Calculated properties

Within rev-vdW-DF2, Sc₅PtNi₄ in P4/mmm is found to have a density of states within about 0.4 eV of the Fermi level of 0.673 states/eV per atom.

Within r²SCAN, a Cd-on-Sn substitution (Cd_Sn) in Zr₃Nb₂Sn₃ in P6₃/mcm (1 in 12) is found to have a substitution energy of 1.32 eV.

Within r²SCAN, a Se-on-Cl substitution (Se_Cl) in teepleite (Na₂H₄BO₄Cl) (1 in 4) is found to have a lattice constant a of 7.274 Å, a lattice constant c of 4.816 Å, a mean distance from the doped site to its 4 nearest neighbours of 2.313 Å and a change in volume per atom of 1.808 %.

Within PBEsol, the (100) face of GaO in Immm (9.8 Å film) is found to have an ionization energy of 4.83 eV.

Within WC, the (112̄0) face of Au₃Ag₃In₂ in P3m1 (5.9 Å film) is found to have a work function of 4.28 eV.

MgSc₂In in P4/mmm was studied in PBEsol, where its density of states within about 0.4 eV of the Fermi level equals 0.877 states/eV per atom.

Within HSE06, a Cu-on-Mn substitution (Cu_Mn) (15-fold site) in Mn₅Si₃ in P6₃/mcm (1 in 20) (remark: doubtful: the cells may be in different spin or electronic states, so their differences needn't come from the stated change) is found to have a net spin moment of the cell of 62.49 μB.

Within PBEsol, ordered CuIn₀.₅Ga₀.₅Se₂ in I4̄ is found to have a formation energy of -0.33 eV/atom.

Within HSE06, LaInZnTe₂Se in Pm is found to have a transverse speed of sound in a polycrystal of 1.559 km/s and an elastic Debye temperature of 157.1 K.

Within PET-MAD-S 1.6 (machine-learned potential), a neutral Li antisite on the Mo site (Li_Mo) in layered LiMoO₂ in R3̄m (28-atom cell, from the pure elements) is found to have a formation energy of -3.82 eV.

Within HSE06, N substituting for O (site 3 of 4) in Ti6O7 in C2/m (1 in 14) (remark: doubtful: the cell isn't fully relaxed) is found to have a substitution energy of 2.86 eV.

Within r²SCAN, the (001) surface of Pt3Sn4 in C2/m (10.8 Å film) is found to have a work function of 4.59 eV.

A neutral Zn antisite on the Zr site (Zn_Zr) in ZrMoZn₄ in F4̄3m (24-atom cell, from the pure elements) was studied in vdW-DF-cx (remark: doubtful: it includes the strain energy of another functional's geometry), where its formation energy equals 2.86 eV.

Within r²SCAN, a neutral Ta vacancy in TiTa2Mo5 in I4/mmm (32-atom cell) is found to have a density of states within about 0.4 eV of the Fermi level of 0.817 states/eV per atom.

The (112̄0) face of CsPbTlCl₆ in P312 (3.6 Å film) was studied in HSE06, where its ionization energy equals 7.55 eV.

Within HSE06, the (110) surface of Cu8Sb in I4/mmm (11.0 Å film) is found to have a theoretical band gap of 0.00 eV.

Within PBEsol, a neutral Hf antisite on the Te site (Hf_Te) (next to 1 Hf and 2 Zr) in a sheet of ordered Hf₀.₅Zr₀.₅STe (36-atom cell) (remark: doubtful) is found to have a work function of 4.61 eV.

Within rVV10, ordered MoVS₁.₅Se₂.₅ in Pm is found to have a density of states within about 0.4 eV of the Fermi level of 0.580 states/eV per atom.

A Ni-on-Rh substitution (Ni_Rh) in ScRh₂CoB in P4/mmm (1 in 12) was studied in BEEF-vdW, where its density of states within about 0.4 eV of the Fermi level equals 0.467 states/eV per atom, its spin polarisation near the Fermi level equals -53.46 %, its net spin moment of the cell equals 4.866 μB and its largest spin moment on one atom equals 0.841 μB.

RuNi₄Al₅ in C2/m was studied in r2SCAN+rVV10 (remark: doubtful: it includes the strain energy of another functional's geometry), where its formation energy equals -0.68 eV/atom.

Li₃Ba₂NbN₄ in C2/c was studied in PBEsol, where its formation energy equals -0.94 eV/atom.

Within r2SCAN+D3(BJ)+SOC, a neutral Zr interstitial in SrZr2Pt2 in I4/mmm (25-atom cell) (remark: doubtful: the average over energy may be far from the value at the Fermi level itself, and can even change the other way) is found to have a density of states within about 0.4 eV of the Fermi level of 0.599 states/eV per atom.

The (100) face of rammelsbergite (NiAs₂) in Pnnm (9.5 Å film) was studied in r²SCAN, where its work function equals 4.86 eV.

Within MS-B86bl, an As-on-Se substitution (As_Se) in PdSe in P4₂/mmc (6.25% As) is found to have a density of states within about 0.4 eV of the Fermi level of 0.434 states/eV per atom.

A neutral Nb vacancy defect (Va_Nb) (site 2 of 2) in TaNb₄VN₆ in R3 (48-atom cell) was studied in HSE06, where its density of states within about 0.4 eV of the Fermi level equals 0.170 states/eV per atom.

The (010) face of V₅Ge in Cmmm (18.4 Å film) was studied in MACE-MPA-0 (machine-learned potential), where its surface energy equals 2.83 J/m2.

An As-on-Ge substitution (As_Ge) in BaRh₃Ge₂ in Imma (1 in 12) was studied in MACE-MPA-0 (machine-learned potential), where its substitution energy equals 0.18 eV.

Within HISS+SOC, the (11-20) surface of Sc4C2SSe in P-6m2 (8.6 Å film) is found to have a theoretical smallest direct gap of 1.296 eV.

LaGaTeS in Pm was studied in PET-MAD-S 1.6+D3(BJ) (machine-learned potential), where its bulk modulus equals 47 GPa.

Within r²SCAN, the (112̄0) face of Ir₂PdNi in R3̄m (8.1 Å film) is found to have a work function of 4.82 eV.

Within r2SCAN+rVV10, a sheet of ScInSnF6 in P3 (1 layer) (remark: doubtful) is found to have an electron affinity of 3.10 eV.

A neutral H interstitial in CaPdIn in P31m (27-atom cell, from the pure elements) was studied in LDA (remark: doubtful: it includes the strain energy of another functional's geometry), where its formation energy equals -0.50 eV.